DFT results

r²SCAN on HSE06 geometries predicts that interstitial Os in diamond cubic Si (Fd-3m) (charge -1, spin 1/2, about D2d symmetry, nucleus: Si with 4 Si at 2.35 to 2.36 Å, 4.49 Å from the atom with the most spin, mean of 8 alike) has a ∫(ρ↑ − ρ↓) dV over the atom's Voronoi cell of 0.011 electrons.